cubic magnesium cadmium germanide MgCdGe [F-43m]
functional: r2SCAN+rVV10
volume: 21.7 Å3/atom

monoclinic magnesium scandium telluride Mg2Sc2Te5 [C2/m]
functional: r2SCAN+rVV10
ΔH_f: -1.23 eV per atom